MoMnC [P21/c, No. 14], element: C, hole: whole by r²SCAN, with a whole hole (remark: may be 1 to 2 eV off in a magnet with no gap) → first inflection point of the C K-edge with a full core hole 282.9 eV, energy of the first absorption maximum at the carbon K edge in the full-core-hole (FCH) approximation 286.5 eV, C K-edge XANES main peak position with a full core hole 286.5 eV